Simulation summary

O4 Ru1 Y1 in P2_1/c by DFT (r2SCAN) → zz component of the Y electric-field-gradient tensor in its principal axis system 7.91 ×10²¹ V/m², yttrium electric field gradient (EFG) asymmetry parameter 0.40, zz component of the Ru electric-field-gradient tensor in its principal axis system 3.28 ×10²¹ V/m², ruthenium electric field gradient (EFG) asymmetry parameter 0.31, unsigned quadrupole coupling constant (QCC) of Ru 36.5 MHz, maximum ruthenium nuclear quadrupole resonance (NQR) frequency 10.7 MHz
La2 Np1 O8 Tl1 in P2/m by DFT (r2SCAN) → zz component of the Tl electric-field-gradient tensor in its principal axis system -91.5 ×10²¹ V/m², thallium electric field gradient (EFG) asymmetry parameter 0.17, zz component of the La electric-field-gradient tensor in its principal axis system 7.47 ×10²¹ V/m², lanthanum electric field gradient (EFG) asymmetry parameter 0.58, unsigned quadrupole coupling constant (QCC) of La 37.2 MHz, maximum lanthanum nuclear quadrupole resonance (NQR) frequency 7.69 MHz
Au3 Pd2 Ti2 in C2/m by DFT (r2SCAN) → zz component of the Ti electric-field-gradient tensor in its principal axis system 0.45 ×10²¹ V/m², titanium electric field gradient (EFG) asymmetry parameter 0.92, unsigned quadrupole coupling constant (QCC) of Ti 2.71 MHz, maximum titanium nuclear quadrupole resonance (NQR) frequency 0.529 MHz, zz component of the Pd electric-field-gradient tensor in its principal axis system -1.97 ×10²¹ V/m², palladium electric field gradient (EFG) asymmetry parameter 0.36
MgFe2O4 in Cmcm by r²SCAN+U → zz component of the Mg electric-field-gradient tensor in its principal axis system 1.93 ×10²¹ V/m², magnesium electric field gradient (EFG) asymmetry parameter 0.46, unsigned quadrupole coupling constant (QCC) of Mg 9.28 MHz, maximum magnesium nuclear quadrupole resonance (NQR) frequency 2.68 MHz, zz component of the Fe electric-field-gradient tensor in its principal axis system -3.49 ×10²¹ V/m², iron electric field gradient (EFG) asymmetry parameter 0.20
Cl6 K1 Na1 Re1 in P-31c by r²SCAN+rVV10 → zz component of the K electric-field-gradient tensor in its principal axis system -0.29 ×10²¹ V/m², potassium electric field gradient (EFG) asymmetry parameter 0.01, unsigned quadrupole coupling constant (QCC) of K 0.423 MHz, maximum potassium nuclear quadrupole resonance (NQR) frequency 0.211 MHz, zz component of the Na electric-field-gradient tensor in its principal axis system 0.39 ×10²¹ V/m², sodium electric field gradient (EFG) asymmetry parameter 0.01
Ba2 O6 W1 Y1 in C2/m by r²SCAN+U → zz component of the W electric-field-gradient tensor in its principal axis system 8.78 ×10²¹ V/m², tungsten electric field gradient (EFG) asymmetry parameter 0.12
HfCu4Si2 in P42/mnm by DFT (r2SCAN) → zz component of the Hf electric-field-gradient tensor in its principal axis system 5.41 ×10²¹ V/m², hafnium electric field gradient (EFG) asymmetry parameter 0.57, unsigned quadrupole coupling constant (QCC) of Hf 441 MHz, maximum hafnium nuclear quadrupole resonance (NQR) frequency 91.3 MHz, zz component of the Cu electric-field-gradient tensor in its principal axis system -1.07 ×10²¹ V/m², copper electric field gradient (EFG) asymmetry parameter 0.16
Ga2 Nb3 Ta1 in Cmmm by DFT (r2SCAN) → zz component of the Ta electric-field-gradient tensor in its principal axis system 7.91 ×10²¹ V/m², tantalum electric field gradient (EFG) asymmetry parameter 0.70, unsigned quadrupole coupling constant (QCC) of Ta 606 MHz, maximum tantalum nuclear quadrupole resonance (NQR) frequency 123 MHz, zz component of the Ga electric-field-gradient tensor in its principal axis system -1.82 ×10²¹ V/m², gallium electric field gradient (EFG) asymmetry parameter 0.09
Ag8 S1 Se2 in Cm by DFT (r2SCAN) → zz component of the Se electric-field-gradient tensor in its principal axis system 8.44 ×10²¹ V/m², selenium electric field gradient (EFG) asymmetry parameter 0.74, zz component of the S electric-field-gradient tensor in its principal axis system 7.38 ×10²¹ V/m², sulfur electric field gradient (EFG) asymmetry parameter 0.65, unsigned quadrupole coupling constant (QCC) of S 12.4 MHz, maximum sulfur nuclear quadrupole resonance (NQR) frequency 6.61 MHz
La2FeGa2Ge4 in I4/mmm by DFT (r2SCAN) → zz component of the Ga electric-field-gradient tensor in its principal axis system -1.71 ×10²¹ V/m², gallium electric field gradient (EFG) asymmetry parameter 0.21, unsigned quadrupole coupling constant (QCC) of Ga 7.08 MHz, maximum gallium nuclear quadrupole resonance (NQR) frequency 3.57 MHz, zz component of the Ge electric-field-gradient tensor in its principal axis system -4.16 ×10²¹ V/m², germanium electric field gradient (EFG) asymmetry parameter 0.16
Cu4 Hf1 In1 in F-43m by DFT (r2SCAN) → zz component of the Hf electric-field-gradient tensor in its principal axis system 0.00 ×10²¹ V/m², zz component of the Cu electric-field-gradient tensor in its principal axis system -5.30 ×10²¹ V/m², copper electric field gradient (EFG) asymmetry parameter 0.00, unsigned quadrupole coupling constant (QCC) of Cu 28.2 MHz, maximum copper nuclear quadrupole resonance (NQR) frequency 14.1 MHz, zz component of the In electric-field-gradient tensor in its principal axis system 0.00 ×10²¹ V/m²
Ca1 O10 Si4 V1 in P4/ncc by r²SCAN+U → zz component of the Ca electric-field-gradient tensor in its principal axis system -1.37 ×10²¹ V/m², calcium electric field gradient (EFG) asymmetry parameter 0.03, unsigned quadrupole coupling constant (QCC) of Ca 1.35 MHz, maximum calcium nuclear quadrupole resonance (NQR) frequency 0.289 MHz, zz component of the V electric-field-gradient tensor in its principal axis system 13.9 ×10²¹ V/m², vanadium electric field gradient (EFG) asymmetry parameter 0.75